Formula, Space group, Method, Result, experiment
pyrite-type SnO2, Pa-3, r2SCAN, mass density 7.54 g/cc; formation energy with respect to competing phases 99 meV per atom; cohesive energy 4.75 eV/atom, "SnO2 (cassiterite, P42/mnm): density 7 g/cm³ (synthetic); SnO2 (rutile, P42/mnm): cohesive energy 4.77 eV per atom"
Os₄GeSi₃, "R3, no. 146", r2SCAN, mass density 13.81 g/cc; formation energy with respect to competing phases 53 meV per atom; cohesive energy 6.54 eV/atom, -
MgDyB₅O₁₀, "P2₁/c, no. 14", r2SCAN, mass density 4.42 g/cc; formation energy with respect to competing phases -9 meV per atom, -
D022 TaAl3, I4/mmm, r2SCAN, mass density 6.95 g/cc; formation energy with respect to competing phases -119 meV per atom; cohesive energy 5.05 eV/atom; total density of states (TDOS) at EF 0.16 per eV per atom, "density 6.92 g/cm³ (X-ray density), cohesive energy 4.79 eV per atom (DO22, derived from heat of formation)"
Hf₃ScN₄, "Pm3̄m, no. 221", LDA, mass density 11.96 g/cc; formation energy with respect to competing phases -1 meV per atom; total density of states (TDOS) at EF 0.26 per eV per atom, -
CuInTe2, I-42d, r2SCAN+rVV10, mass density 6.04 g/cc; formation energy with respect to competing phases -27 meV per atom; cohesive energy 3.28 eV/atom, "density 6.1 g/cm³ (chalcopyrite), cohesive energy 2.78 eV per atom (mass spectrometry)"
V₅InO₈, "C2/m, no. 12", r2SCAN, mass density 4.62 g/cc; formation energy with respect to competing phases 101 meV per atom; cohesive energy 5.84 eV/atom, -
Hf₅CN₄, "R3̄m, no. 166", r2SCAN, mass density 13.54 g/cc; formation energy with respect to competing phases 28 meV per atom; cohesive energy 7.61 eV/atom; total density of states (TDOS) at EF 0.27 per eV per atom, -
CdAg₂GeSe₂S₂, "Fmm2, no. 42", r2SCAN, mass density 5.24 g/cc; formation energy with respect to competing phases 17 meV per atom; cohesive energy 3.10 eV/atom, -
ZrHf₃O₈, "P4̄2m, no. 111", r2SCAN, mass density 9.42 g/cc; formation energy with respect to competing phases 44 meV per atom; cohesive energy 7.72 eV/atom, -
Na₅PS₄Br₂, "Amm2, no. 38", r2SCAN+rVV10, mass density 2.44 g/cc; formation energy with respect to competing phases 59 meV per atom; cohesive energy 3.29 eV/atom, -
Ca7H12Cl2, P-6, r2SCAN, mass density 2.20 g/cc; formation energy with respect to competing phases -6 meV per atom; cohesive energy 3.14 eV/atom, -
SiPSe, "P2₁, no. 4", r2SCAN+rVV10, mass density 3.23 g/cc; formation energy with respect to competing phases 37 meV per atom; cohesive energy 3.99 eV/atom, -
Mo₁₅FeMg₈O₃₂, "R3̄m, no. 166", r2SCAN+U, mass density 5.43 g/cc; formation energy with respect to competing phases 4 meV per atom, -
Zr₇AuMg₁₆O₃₂, "P1̄, no. 2", r2SCAN, mass density 4.00 g/cc; formation energy with respect to competing phases 114 meV per atom; cohesive energy 5.88 eV/atom, -
Ca4LaRu2ICl, I4/mcm, PBEsol, mass density 4.67 g/cc; formation energy with respect to competing phases 107 meV per atom; total density of states (TDOS) at EF 0.57 per eV per atom, -